First-principles data

Calculations on Mn impurity at the Σ5 (210)[001] symmetric tilt grain boundary in face-centered cubic Rh (substituting for Rh 1.2 Å from the boundary plane, one solute atom per 0.81 nm²) with DFT (r2SCAN) (remark: this method missed its lab check) yield a segregation energy from a substitutional site in bulk Rh (negative if bound) of -0.09 eV.

With r²SCAN+rVV10, we obtain for the reaction O-MoCl4* + N2H4 → O-MoCl3(NHNH2)* + HCl (co-reactant's ligand exchange; following O-H* + MoCl5 → O-MoCl4* + HCl; the grafted Mo is bonded to one O of the surface) on α-cristobalite SiO2(101) with single silanols (one OH per surface Si) at 4.9 per nm² (1.63 nm² cell) a lower bound on the transition state's imaginary frequency of 139 cm-1.

Calculations on the reaction in which OH⁻, accompanied by N(CH3)4⁺, splits the Si–N bond of the silicon nitride model fragment Si(NH2)3-N(SiH3)2 in an aqueous medium (3 further explicit waters, etchant at 1 mol/L, its parts already together, associative path) with ωB97M-V/SMD//B3LYP-D4 (remark: this method missed its lab check; ωB97M-V's Si-N barriers are far below those from measured etch rates) yield a Gibbs energy barrier at 25 °C (largest rise from the reactants or any minimum reached first) of 57.0 kJ/mol and a log10 of the Eyring rate per bond in s⁻¹ (25 °C, 1 mol/L of preassociated etchant) of 2.8.

With ωB97M-V/SMD//B3LYP-D4, we obtain for the second transition state in the aqueous cleavage of the Si-N bond of Si(OSiH3)2(NH2)-NHSiH3 (a cluster model of silicon oxynitride) by H3PO4 (3 further explicit waters, etchant at 1 mol/L, associative path; at this point: 2 H transfers) a Si-N Wiberg bond order (bond to the leaving group) of 0.64, an intrinsic atomic orbital charge on the central Si of 1.82 e and an intrinsic atomic orbital charge on the leaving N of -1.07 e.

Calculations on Zn replacing Ga (Zn_Ga) in ZB GaAs (charge -1, atom: As with 3 Ga at 2.43 Å and 1 Zn at 2.44 Å, 2.4 Å from the defect) with DFT (r2SCAN) yield a Bader charge of As (ground state) of -0.68 e and a change in the Bader charge of As (from the perfect crystal) of -0.01 e.

Calculations on the gas-phase ion-pair formation e⁻ + GeH2(vinyl) → GeH(vinyl)⁺ (rearranged) + H⁻ + e⁻ with CCSD(T)//ωB97X-D3(BJ) (remark: not checked against measurements) yield a thermochemical threshold energy at 0 K of 9.06 eV.

Calculations on W(CO)6(g) + Si2H6(g) → WSi2(s) + 6 CO(g) + 3 H2(g) with r²SCAN+rVV10//rev-vdW-DF2 (remark: this method missed its lab check, putting depositions too far uphill) yield an electronic reaction energy of 3.61 eV, a reaction free energy with each gas at 1 bar (200 °C) of -1.11 eV, a reaction free energy with each gas at 1 bar (300 °C) of -2.00 eV and a reaction free energy with each gas at 1 bar (400 °C) of -2.88 eV.

Calculations on an Al–O defect pair (Al_Ga–O_i) in monoclinic Ga2O3 (charge 0, on the Ga site with 6 O at 1.94 to 2.07 Å and the O site with 3 Ga at 1.84 to 1.94 Å, atom: Al with 6 O at 1.84 to 2.02 Å, part of the defect) with DFT (r2SCAN) yield a Bader charge of Al (ground state) of 2.53 e.

With DFT (r2SCAN), we obtain for an O atom (bonded to 1 In, 1 Ga and 2 Zn; to 1 Ga and 2 Zn without the defect; 3.85 Å from the defect) at an O vacancy (charge +2; the missing O was bonded to 3 Ga; nearest metals Ga at 1.7 Å, Ga at 2.1 Å, Ga at 2.7 Å, Ga at 2.7 Å and In at 3.3 Å) in amorphous InGaZnO4 quenched at 3 K/ps (remark: such values missed their lab check; a learned potential made the glass; includes a lasting rearrangement of the glass) a quadrupole coupling C_Q of ¹⁷O of 2.74 MHz and a field-gradient asymmetry η of 0.33.

With DFT (r2SCAN), we obtain for F occupying the oxygen site in amorphous 2:1:3 In-Ga-Zn oxide (at an O site originally bonded to In at 2.15 Å, In at 2.18 Å, In at 2.22 Å, In at 2.28 Å) (remark: a learned potential made the glass; not checked against measurements; one site in one model) a reaction energy of filling the O vacancy (negative if favourable) (from ½F2, charge +2 when empty and +1 when filled, Fermi level at the conduction band minimum) of -4.04 eV.

With hybrid DFT (HSE06), we obtain for an As–N defect pair (As_C–N_C) in cubic diamond (C) (in its lowest form at each charge) a relaxation volume (charge +1, Fermi level at the valence band top) of 12.3 Å³, a relaxation volume (charge +1, Fermi level at the conduction band bottom) of 13.1 Å³, a slope of the formation energy with tensile biaxial strain in the (001) plane (charge +1, Fermi level at the valence band top, minimum over orientations) of -681 meV/%, a slope of the formation energy with tensile biaxial strain in the (001) plane (charge +1, Fermi level at the valence band top, maximum over orientations) of -539 meV/%, a slope of the formation energy with tensile strain under uniaxial stress along [110] (charge +1, Fermi level at the valence band top, minimum over orientations) of -430 meV/% and a slope of the formation energy with tensile strain under uniaxial stress along [110] (charge +1, Fermi level at the valence band top, maximum over orientations) of -244 meV/%.

With DFT-PBEsol, we obtain for an atomic Cl adsorbate on the (111)-oriented surface of Ag (space group Fm-3m, cubic) (unreconstructed, with the A step (close-packed, with a square microfacet), on the vicinal (557) surface with terraces 14.1 Å wide, one Cl per 8.6 Å of step) (remark: not checked against measurements) a binding energy to the step (from its best terrace site to its best step site, positive if it gathers at steps) of 0.16 eV, a change in the step energy per length (on moving the Cl from the terrace to the step) of -19 meV/Å, a log10 of the ratio of its best step site's occupancy to its best terrace site's (dilute Boltzmann estimate at 25 °C) of 2.7, a log10 of the ratio of its best step site's occupancy to its best terrace site's (dilute Boltzmann estimate at 200 °C) of 1.7 and a log10 of the ratio of its best step site's occupancy to its best terrace site's (dilute Boltzmann estimate at 400 °C) of 1.2.

With B2GP-PLYP-D3(BJ)//ωB97X-D3(BJ), we obtain for the gas-phase dissociative ionization e⁻ + C2F3Cl → C2F3⁺ + Cl + 2 e⁻ (parent molecule: chlorotrifluoroethylene) (remark: this method's mean absolute error is over its lab check's limit; a ground state's spin is unsure) a thermochemical threshold energy at 0 K of 14.03 eV.

Calculations on the junction between the tantalum-terminated (111) face of rock-salt TaN and the (111) face of face-centered cubic iridium (listed from the bottom up, matched at 3:4 surface cells, strained by up to 0.5%, each crystal's close-packed rows turned from the last one's by 30°) with LAK + Landauer transport (remark: the same calculation in r2SCAN missed its lab check on sharp joins of pure metals; an idealized interface) yield a specific resistance of 1.04 fΩ m², a mean electron reflection probability (incident from the lower TaN) of 62.8 %, a mean electron reflection probability (incident from the upper Ir) of 66.5 % and a Landauer conductance per area of 0.6230 ×10¹⁵ S/m².

Calculations on wurtzite BeO with Mg on 8.33% of the cation sites (stress-free, one quasi-random Be44Mg4O48 cell, single domain) with DFT (LDA) (remark: not checked against measurements) yield an elastic constant C11 of 412 GPa, an elastic constant C12 of 138 GPa, an elastic constant C13 of 112 GPa, an elastic constant C33 of 420 GPa and an elastic constant C44 of 129 GPa.

With DFT (r2SCAN), we obtain for the F-43m phase of InP with Mg-for-In substitution at 6.25% of the In positions (doping level 1.2×10²¹ cm⁻³) (periodic array of neutral dopants, at the undoped r2SCAN+rVV10 lattice) (remark: not checked against measurements) a mean linear lattice strain if the cell were freed of -0.145 %, a linear lattice strain per dopant density of -1.18 Å³ and a computed change in the band gap from the dopants' lattice strain alone of 0.025 eV.

With DFT-PBEsol, we obtain for the band of the bend of SiH bonded to three Si (6 modes per cell) at the reacting site before the step Si-H* + Hf(NEtMe)4 → Si-Hf(NEtMe)3* + HNEtMe on H-terminated Si(100)-(2×1) (one H per dimer atom) (1.2 nm² cell) (remark: not checked against measurements; rough, from few k-points) an infrared intensity (per cell, summed over both in-plane directions) of 1700 km/mol.

Calculations on the CH3OH* → CH3* + OH* reaction on aluminum-terminated γ-TiAl(110) with RPBE//rev-vdW-DF2 (remark: may include the slab's own magnetism; the program warned about an electronic state) yield an activation barrier from the adsorbed reactant of 1.09 eV and an energy of the transition state relative to the gas-phase reactant of 0.79 eV.

Calculations on an O atom (neighbours Ga at 1.81 Å (which has 3 O), Ga at 1.92 Å (6 O), Ga at 1.94 Å (5 O); 3.24 Å from the defect) at an O vacancy (charge +1; the missing O was bonded to 1 In, 2 Ga and 1 Zn; nearest metals Ga at 1.7 Å, Zn at 2.0 Å, Ga at 2.3 Å, In at 2.4 Å and Ga at 3.5 Å) in non-crystalline In–Ga–Zn oxide with [In]:[Ga]:[Zn] = 1:4:1 with LAK on r²SCAN geometries (remark: a learned potential made the glass; this form is never the stable one in HSE06) yield a net s spin on the atom (in its PAW sphere) of 0.003 electrons and a net p spin on the atom (in its PAW sphere) of 0.046 electrons.

Calculations on the gas-phase ion-pair formation e⁻ + CH2NHMe → MeN=CH2⁺ + H⁻ + e⁻ (parent molecule: methylaminomethyl radical) with CCSD(T)//ωB97X-D3(BJ) (remark: not checked against measurements) yield a thermochemical threshold energy at 0 K of 9.81 eV.

Calculations on the reaction CCN* → C2* + N* on Si-terminated NbSi2(10-12) with rev-vdW-DF2 (remark: not checked against measurements; the surface itself rearranges) yield a reaction energy (each species adsorbed separately) of -0.11 eV.

With DFT (LDA), we obtain for wz-ZnO with a cation-site Sr concentration of 4.17% (stress-free, one quasi-random Zn46Sr2O48 cell) (remark: the same calculation in HSE06 missed its lab check) a computed band gap (counting any defect levels) of 0.9 eV.

Calculations on the band of the bend of OH bonded to two Al (the 3rd highest in wavenumber of 3 such; one mode per cell) at the reacting site before the step O-H* + HfCl4 → O-HfCl3* + HCl on surface-hydroxylated α-Al2O3(0001) with bridge-bonded OH at an areal density of 15.3 nm⁻² (1.4 nm² cell) with DFT-PBEsol (remark: not checked against measurements; less sure, as it couples to atoms that were held; rough, from few k-points) yield an infrared intensity (per cell, summed over both in-plane directions) of 680 km/mol.

Calculations on the reaction Si-O + HF → Si-F + H-O of one molecule with one Si-O bond in low-k organosilicate glass (SiCOH) with a 2:3 CH3:Si ratio (Si27C18O45H54 supercell) (at one 1.64 Å bond picked for a low product, with the attacked Si bonded to 3 O and 1 C, and the leaving O to 2 Si at an angle of 134° to the bond) with PBE0-D3(BJ) on r²SCAN+rVV10 geometries (remark: the same calculation in r2SCAN+rVV10 missed its lab check on reaction energies; the glass is a bond-switching model) yield a reaction energy (from the free gas and the empty glass, negative if favourable) of -0.68 eV.

Calculations on the gas-phase reaction ReO3Me + H2O → ReO3(OH) + CH4 with ωB97M(2)//PBE0-D3(BJ) (remark: not checked against measurements; the barrier from the reactants' complex may be much higher) yield an activation enthalpy at 298 K (one step, from separated reactants) of 145.8 kJ/mol.

Calculations on rock-salt LaSe (space group Fm-3m, cubic) (r2SCAN structure) with PBEsol + Boltzmann transport with a constant mean free path (remark: not checked against measurements; without dispersion, so weakly bound layers or chains may lie too far apart) yield a transverse orbital magnetoresistance Δρ/ρ (averaged over three axes, with field times mean free path at 100 T nm) of 0.18 %, a transverse orbital magnetoresistance Δρ/ρ (averaged over three axes, with field times mean free path at 1000 T nm) of 4.8 %, a longitudinal orbital magnetoresistance Δρ/ρ (averaged over three axes, with field times mean free path at 100 T nm) of 0.11 % and a longitudinal orbital magnetoresistance Δρ/ρ (averaged over three axes, with field times mean free path at 1000 T nm) of 1.5 %.

With DFT-PBEsol, we obtain for antipolar orthorhombic Hf0.5Zr0.5O2 (space group Pbca) in which lanthanum and scandium substitute for 6.25% and 6.25% of the cations, respectively, and 3.12% of the oxygen sites are left empty to compensate (stress-free, one quasi-random Hf14Zr14La2Sc2O62 cell) (remark: not checked against measurements) a shortest edge of the pseudocubic cell of 5.026 Å, a middle edge of the pseudocubic cell of 5.110 Å and a longest edge of the pseudocubic cell of 5.250 Å.

With optB88-vdW//r²SCAN+rVV10, we obtain for bis(ethylcyclopentadienyl)ruthenium adsorbed on a full inhibitor layer of trimethoxy(propyl)silane (bound by Si(nPr)(OMe)3 → SiC6H15O3* + ½ H2; 1.9 per nm²), less one molecule per cell, on bare Ru(0001) (1.57 nm² cell) (remark: not checked against measurements) a molecular adsorption energy (negative if bound) of -1.13 eV.

Calculations on the gas-phase reaction SiMe3(NEt2) + HF → SiMe2F(NEt2) + CH4 with transition-state theory on CCSD(T)//PBE0-D3(BJ) (remark: not checked against measurements; the barrier from the reactants' complex may be much higher) yield a log10 of the rate per molecule in s⁻¹ under 100 Pa of the co-reactant (200 °C) of -14.0, a log10 of the rate per molecule in s⁻¹ under 100 Pa of the co-reactant (300 °C) of -11.2 and a log10 of the rate per molecule in s⁻¹ under 100 Pa of the co-reactant (400 °C) of -9.2.

Calculations on gaseous Sc(SH) (name: (sulfanyl)scandium) with binary-encounter-Bethe (BEB) theory on Hartree-Fock orbitals with an ωB97M-V threshold (remark: not checked against measurements; Hartree-Fock's electronic state may differ from DFT's; a ground state's spin is unsure; spin-contaminated) yield a total electron-impact ionization cross section at 50 eV of 9.20 Å², a total electron-impact ionization cross section at 70 eV of 8.96 Å², a total electron-impact ionization cross section at 100 eV of 8.22 Å², a total electron-impact ionization cross section at 200 eV of 6.08 Å², a total electron-impact ionization cross section at 500 eV of 3.42 Å² and a total electron-impact ionization cross section at 1000 eV of 2.04 Å².

Calculations on SiMe3Cl adsorbed on a free monolayer of WSe2 (coverage 0.66 per nm², intact) with ωB97M-V//r²SCAN+rVV10 (remark: not checked against measurements) yield an adsorption energy (negative if bound) of -0.46 eV.

With ωB97M-V/SMD//B3LYP-D4, we obtain for the aqueous cleavage of the Si-O bond of Si(OSiH3)2(SiH3)-OSiH3 (a cluster model of silicon's native oxide) by HF with H3O⁺ (3 further explicit waters, etchant at 1 mol/L, its parts already together, associative path) (remark: this method missed its lab check) an electronic energy of the reactant complex relative to the separated reactants of -28.9 kJ/mol, an electronic energy of the first transition state relative to the separated reactants (Si-F forms and 3 H transfers) of -6.5 kJ/mol, an electronic energy of the first intermediate relative to the separated reactants (adduct) of -32.4 kJ/mol, an electronic energy of the second intermediate relative to the separated reactants (adduct) of -32.5 kJ/mol, an electronic energy of the second transition state relative to the separated reactants (Si-O breaks) of -24.1 kJ/mol and an electronic energy of the product complex relative to the separated reactants of -50.8 kJ/mol.